crystal	space group	system	theory	result
Al5CoIr4(110) slab	P4/mmm, No. 123	4.2 Å film	DFT (r2SCAN)	magnetic moment per atom 0.14 μB per atom
Ca2Pd9Sb4	P-3m1, No. 164	Y_Ca center, 16.7% Y	HSEsol	density of states within about 0.4 eV of the Fermi energy 0.347 states/eV per atom